Computed values

tetragonal Cs3AuBr2 (cesium gold bromide) (I4/mmm) / WC / hole effective mass (harmonic mean over directions): 0.920 m₀
monoclinic Cs2K3NaH4F2 (C2) / PBEsol (remark: doubtful) / hole effective mass (harmonic mean over directions): 1.980 m₀
triclinic KCdGaTe3 (potassium cadmium gallium telluride) (P1) / LDA (remark: doubtful: the gap is so narrow that the bands may be inverted) / hole effective mass (harmonic mean over directions): 0.951 m₀
trigonal Li2SrTe2 (lithium strontium telluride) (P-3m1) / r²SCAN / hole effective mass (harmonic mean over directions): 0.458 m₀
triclinic KLa2TaS4O2 (P-1) / HSE06 (remark: doubtful) / hole effective mass (harmonic mean over directions): 2.144 m₀
monoclinic MgNi2O3 (magnesium nickel oxide) (C2/m) / r²SCAN (remark: doubtful) / hole effective mass (harmonic mean over directions): 2.339 m₀
monoclinic Li5BiF8 (lithium bismuth fluoride) (C2/m) / SOGGA11 (remark: doubtful) / hole effective mass (harmonic mean over directions): 3.384 m₀
triclinic Na2InAlSeS3 (P1) / r²SCAN (remark: doubtful) / hole effective mass (harmonic mean over directions): 0.778 m₀
tetragonal MgSeO4 (magnesium selenate) (I-4) / PBEsol (remark: doubtful: it relaxed to a cell whose proportions differ from the given one's by over 8%) / hole effective mass (harmonic mean over directions): 6.479 m₀
trigonal NaCu3SSe (P3m1) / LDA / hole effective mass (harmonic mean over directions): 0.516 m₀
rhombohedral Pb4SnS4Se (R3m) / r²SCAN+rVV10 (remark: doubtful) / hole effective mass (harmonic mean over directions): 0.109 m₀
triclinic CsSiS3 (P-1) / r²SCAN (remark: doubtful) / hole effective mass (harmonic mean over directions): 1.530 m₀
LaYCN2O2 (P3m1) / r²SCAN (remark: doubtful) / hole effective mass (harmonic mean over directions): 2.117 m₀
monoclinic Ba2Sb2O5 (P2_1/c) / LMBJ (remark: doubtful) / hole effective mass (harmonic mean over directions): 1.512 m₀
Y2LuAlS6 (R3) / PBEsol / hole effective mass (harmonic mean over directions): 0.512 m₀ / Voigt–Reuss–Hill shear modulus: 29.08 GPa / Hill Young's modulus EH: 77.61 GPa / elastic stiffness coefficient c11: 125.1 GPa / elastic stiffness coefficient c12: 73.35 GPa
LiAgAl2Se4 (I-4) / LDA (remark: doubtful) / hole effective mass (harmonic mean over directions): 0.574 m₀
Cs3TaSeTe3 (R3m) / PBEsol / hole effective mass (harmonic mean over directions): 1.117 m₀ / elastic stiffness coefficient c11: 14.11 GPa / elastic stiffness coefficient c12: 8.94 GPa / elastic stiffness coefficient c13: 8.62 GPa / elastic stiffness coefficient c33: 21.55 GPa
tetragonal Al3P2As (I-4m2) / PBEsol / hole effective mass (harmonic mean over directions): 0.306 m₀ / Voigt–Reuss–Hill shear modulus: 43.55 GPa / Hill Young's modulus EH: 111.0 GPa / elastic stiffness coefficient c11: 149.0 GPa / elastic stiffness coefficient c12: 34.87 GPa
orthorhombic Li4CuNI2 (Immm) / LDA (remark: doubtful) / hole effective mass (harmonic mean over directions): 1.103 m₀
K2Li2TiS4 (C222) / LDA / hole effective mass (harmonic mean over directions): 0.902 m₀
monoclinic Sn2PtS4Se2 (C2/m) / r²SCAN+D3(BJ) / hole effective mass (harmonic mean over directions): 0.490 m₀
trigonal Sc3LuO6 (scandium lutetium oxide) (P3m1) / LAK / hole effective mass (harmonic mean over directions): 0.938 m₀
AcGaF6 (R-3m) / PBEsol (remark: doubtful) / hole effective mass (harmonic mean over directions): 2.608 m₀
rhombohedral Na2HfWO6 (sodium hafnium tungsten oxide) (R-3) / HISS+SOC (remark: doubtful) / hole effective mass (harmonic mean over directions): 3.908 m₀
SrGaAlS4 (P4/nbm) / PBEsol+D3 / hole effective mass (harmonic mean over directions): 0.833 m₀
Ba6In4AsP7 (P1) / r²SCAN+D4 / hole effective mass (harmonic mean over directions): 0.425 m₀ / energy of mixing ΔE_mix (reference states: Ba3In2P4 and Ba3In2As4, both in space group C2/c): -3.167 meV/atom
tetragonal CsHSe (I4mm) / vdW-DF2 (remark: doubtful) / hole effective mass (harmonic mean over directions): 1.057 m₀
AuSnAs (R3m) / OFR2 / hole effective mass (harmonic mean over directions): 0.245 m₀
monoclinic Rb4HCl2Br (P2/m) / r²SCAN (remark: doubtful) / hole effective mass (harmonic mean over directions): 5.219 m₀
tetragonal KCaBN2 (I-4m2) / N12 / hole effective mass (harmonic mean over directions): 3.701 m₀
MgHg2S3 (P3m1) / AM05 (remark: doubtful: the gap is so narrow that the bands may be inverted) / hole effective mass (harmonic mean over directions): 0.125 m₀
orthorhombic Na3InP2 (sodium indium phosphide) (Ibam) / HLE17 / hole effective mass (harmonic mean over directions): 0.564 m₀